First-principles data

Compound & System & Functional & E(HOMO) at a distance of 1.3 Å [eV] & E(HOMO) at a distance of 1.4 Å [eV] & E(HOMO) at a distance of 1.5 Å [eV] & E(HOMO) at a distance of 1.6 Å [eV] & E(HOMO) at a distance of 1.8 Å [eV] & E(HOMO) at a distance of 2 Å [eV] \\
\hline
an isolated pair of neutral Se and Sb atoms & lowest electronic state found & scalar-relativistic r2SCAN & -2.89 & -3.02 & -3.17 & -3.33 & -3.70 & -4.10 \\